Computed values

When the Re_Si defect in 4H-silicon carbide in P6_3mc, #186 (4H polytype, charge 0, spin 1/2, on the hexagonal site of Si, about Cs symmetry, nucleus: Si with 4 C at 1.88 to 1.89 Å, 3.14 Å from the atom with the most spin, mean of 2 alike) is calculated with PBEsol on HSE06 geometries (remark: a mean over unlike nuclei or directions), the integrated spin magnetization in the atom's Voronoi volume is 0.008 electrons. We ran r²SCAN ΔSCF on r²SCAN+rVV10 geometries on a C atom (in C5MoO5; bonded to O, and to 3 Pd of the surface) of reacted Mo(CO)6 (split into C5MoO5 (on Pd) and CO (on Pd)) on bare Pd(111) (coverage 0.95 per nm²) (remark: its lab check passed, but had no case like this; other products may be lower) and found that its binding energy of the C 1s photoemission line (zero at the Fermi level, calibrated using one measured line) is 285.58 eV. We ran r²SCAN+rVV10 on the band of the skeletal bend at W bonded to five F and three Ru (mixed with the Ru-F stretch of F bonded to Ru and W; the lower in wavenumber of 2 such; one mode per cell) at the reacting site after the step WF6 → WF5* + F* on bare ruthenium (0001) substrate (1.0 nm² supercell) (remark: such values missed their lab check in r2SCAN+rVV10; the product may have lower forms) and found that its harmonic frequency is 323 cm^-1. We ran HSE06 on the N_O defect in α-aluminum oxide in R-3c, #167 (total magnetic moment 1 μB for q = +2 and 0 μB for q = +1) (remark: the spin is unsure) and found that its mass-weighted displacement ΔQ between charge states +2 and +1 is 1.73 amu^½ Å and its largest atom displacement on changing charge state, +2/+1 is 0.27 angstrom. We ran HSE06 on Al on Si's site next to Al on Si's site in Si2N2O in Cmc21 (charge -1, spin 1/2, about C1 symmetry, nucleus: Si with 1 O at 1.62 Å and 3 N at 1.71 to 1.73 Å, 1.73 Å from the atom with the most spin) and found that its integrated spin magnetization in the atom's Voronoi volume is 0.005 electrons, its s-orbital spin population in the atom's PAW sphere is -0.004 electrons, its integrated p spin density inside the atomic PAW sphere is -0.008 electrons and its integrated d spin density inside the atomic PAW sphere is 0.007 electrons. We ran r2SCAN on a vacant O site near the interface of orthorhombic-phase Hf0.5Zr0.5O2(100) on amorphous Al2O3 (distance from interface 2 into o-Hf0.5Zr0.5O2: 2.1 Å, site bonded to 1 hafnium and 2 zirconium atoms) (remark: one site in one model; a metastable level in HSE06; the same calculation in HSE06 missed its lab check) and found that its trap level Et(0/-1) referenced to EV of orthorhombic Hf0.5Zr0.5O2 is 4.28 eV and its trap level Et(-1/-2) referenced to EV of orthorhombic Hf0.5Zr0.5O2 is 4.26 eV. We ran rev-vdW-DF2 on gaseous C4ClF10Sb (SMILES FC(F)(F)[C](F)(F)[Sb]([Cl])[C](F)(F)C(F)(F)F) (from the crystal with space group P21/c, 4 formula units per primitive cell) (remark: the crystal's bond lengths may be wrong, to judge by measurements) and found that its total dipole moment is 2.34 D, its lowest ω_harm is 20 cm^-1, its average Sb–Cl bond length is 2.351 angstrom and its average Sb–C bond length is 2.281 angstrom. We ran rev-vdW-DF2 on the reaction SiHC(CH3)(NCH3)2* → Me-amd* + SiH* on Ni/Si-terminated NiSi(010) (axes b < a < c) (Me-amd: N,N'-dimethylacetamidinate) (remark: this method missed its lab check) and found that its activation energy (Ea) relative to the adsorbed reactant state is 0.33 eV.